Simulation summary

hybrid DFT (HSE06) gives KTP-type RbSnO(AsO<sub>4</sub>) a calculated energy band gap of 4.2 eV.

r2SCAN+rVV10 gives K<sub>2</sub>S<sub>5</sub> (#19) a calculated energy band gap of 1.9 eV.

DFT (r2SCAN) predicts that Hf<sub>3</sub>Ta<sub>3</sub>N (#227) has a density of 14.80 g/cm^3, an energy above the convex hull of competing phases of 103 meV atom⁻¹, a cohesive energy per atom of 7.32 eV/atom and a density of states at the Fermi level of 0.89 per eV per atom.

hybrid DFT (HSE06) gives Cu<sub>3</sub>BS<sub>4</sub> (#121) a calculated energy band gap of 0.0 eV.

the study of a defect (r2SCAN+rVV10, against HSE06's band edges) gives a P-on-S substitution in tungstenite (WS<sub>2</sub>) (#194) a defect formation energy at mid-gap under the most favorable growth conditions of 0.50 eV.

DFT (r2SCAN) gives Hf<sub>2</sub>Ti<sub>3</sub>Sn<sub>5</sub>O<sub>15</sub> (#25) a density of 6.55 g/cm^3, an energy above the convex hull of competing phases of 146 meV atom⁻¹ and a cohesive energy per atom of 5.95 eV/atom.

DFT (r2SCAN) gives Sc<sub>3</sub>Pt<sub>4</sub>Al<sub>7</sub> (#12) a density of 7.71 g/cm^3, an energy above the convex hull of competing phases of 56 meV atom⁻¹, a cohesive energy per atom of 5.31 eV/atom and a density of states at the Fermi level of 0.44 per eV per atom.

r2SCAN+U predicts that Li<sub>5</sub>Mn<sub>2</sub>Fe<sub>3</sub>O<sub>10</sub> (#15) has a maximum atomic magnetic moment μ<sub>max</sub> of 3.94 Bohr magnetons, a μ<sub>0M</sub> of 0.00 T and an E(lowest non-FM order) − E(FM) of -112 meV per magnetic atom.

DFT (r2SCAN) gives Mn<sub>3</sub>Fe (#71) a shear modulus G of 77 GPa and a Young modulus of 180 GPa.

Experiment gives Bi2Se3 (R-3m) a band gap of 0.27 eV (tetradymite, 298 K). DD-RSH-CAM predicts that rhombohedral Bi2Se3 (R-3m) has a calculated electronic band gap from the dielectric-dependent range-separated hybrid DD-RSH-CAM of 0.80 eV.

r2SCAN+rVV10 gives Ba<sub>2</sub>CuO<sub>2</sub>Br<sub>2</sub> (#139) a density of 5.88 g/cm^3, an energy above the convex hull of competing phases of 10 meV atom⁻¹ and a cohesive energy per atom of 4.66 eV/atom.

DFT (r2SCAN) gives SmGa (#225) (no spin) an E<sub>form</sub> of -0.3 eV/atom.